crystal, symmetry, functional, volume [Å³/atom]
Hf2 N3 Th1, P-3m1, r²SCAN, 13.2